Simulation summary

At the DFT (r2SCAN) level, fluorite-type Sn2Pt (110) (Fm-3m, no. 225) shows a workfunction of 4.5 eV. At the DFT (r2SCAN) level, the (012) surface of MgNbB4 (Pmmm) shows a workfunction of 4.0 eV. According to DFT (r2SCAN), the (211) surface of VFe3 (Fm-3m) has a workfunction of 4.1 eV. According to DFT (r2SCAN), the (101) surface of MoReSi2 (P21) has a workfunction of 4.9 eV. At the r2SCAN+D4 level, triclinic Sc2Hg9Ge4F24 (001) (P-1, no. 2) shows a workfunction of 5.0 eV. At the DFT (r2SCAN) level, the (211) surface of Pd6ThO8 (Fm-3m) shows a workfunction of 5.0 eV. At the DFT (r2SCAN) level, the (10-12) surface of Zr3Nb2Ge3 (P63/mcm) shows a workfunction of 4.0 eV. At the DFT (r2SCAN) level, the (011) surface of Ni2OsIr2 (C2/m) (no spin) shows a workfunction of 5.2 eV. At the DFT (r2SCAN) level, hexagonal NbTi2 (11-22) (P6/mmm, no. 191) shows a workfunction of 3.9 eV. At the DFT (r2SCAN) level, triclinic Ti4Sc9N14 (2-12) (P-1, no. 2) shows a workfunction of 2.9 eV. At the DFT (r2SCAN) level, the (210) surface of TiAuTl (F-43m) shows a workfunction of 4.1 eV. According to DFT (r2SCAN), the (10-11) surface of Sc2WB6 (P63/mmc) has a workfunction of 3.6 eV. At the DFT-PBEsol level, the (111) surface of Ta6AlSn (Pm-3) shows a workfunction of 4.0 eV. At the DFT (r2SCAN) level, orthorhombic MoSi2 (101) (Pnma, no. 62) shows a workfunction of 4.5 eV. In the lab, MoSi2 (I4/mmm) shows a work function of 4.73 eV. At the DFT (r2SCAN) level, the (110) surface of Cs2Rb4O (I4/mmm) shows a workfunction of 1.9 eV. At the r2SCAN+rVV10 level, tetragonal Mo3Sb5Te2 (211) (I4/mmm, no. 139) shows a workfunction of 4.6 eV. At the DFT (r2SCAN) level, hexagonal WLaB4 (11-22) (P6/mmm, no. 191) shows a workfunction of 2.5 eV. According to DFT (r2SCAN), trigonal Ni2CoMn3 (11-20) (P-3m1, no. 164) has a workfunction of 4.5 eV. At the r2SCAN+rVV10 level, the (110) surface of MgIn (P4/mmm) shows a workfunction of 4.0 eV. According to DFT (r2SCAN), C15 Os2Pr (100) has a workfunction of 3.4 eV. At the DFT (r2SCAN) level, tetragonal Re2NbTa2 (107) (I4/mmm, no. 139) shows a workfunction of 4.4 eV. At the r2SCAN+rVV10 level, hexagonal InTe (10-11) (P6_3/mmc, no. 194) shows a workfunction of 4.3 eV. At the r2SCAN+rVV10 level, tetragonal BiBa2F2 (102) (I4/mmm, no. 139) shows a workfunction of 2.8 eV. At the DFT (r2SCAN) level, tetragonal Cu3Mn (110) (P4/mmm, no. 123) shows a workfunction of 4.2 eV.